[HSE06 on r²SCAN geometries] amorphous-phase InGaZnO4, Ga atom (bonded to 4 O at 1.83 to 1.84 Å), defect-free, melt-quenched sample 6 (remark: such values missed their lab check; a learned potential made the glass): quadrupole coupling C_Q of ⁷¹Ga = 10.0 MHz
[r2SCAN meta-GGA] amorphous In-Ga oxide (In:Ga = 1:2), Ga atom (bonded to 4 O; 3.55 Å from the defect) at an O vacancy holding one H (charge -1; as H on metal; the missing O was bonded to 1 In and 3 Ga; nearest metals In at 2.0 Å, Ga at 2.1 Å, Ga at 2.2 Å, Ga at 2.4 Å and Ga at 3.2 Å) (remark: such values missed their lab check; a learned potential made the glass; metals trap two of the electrons, and in HSE06 such forms are almost never as stable as charge +1): quadrupole coupling C_Q of ⁷¹Ga = 16.5 MHz, field-gradient asymmetry η = 0.84